NiCr2GeO6 (space group Pnma); r²SCAN+U; cell volume per atom 10.6 A^3/atom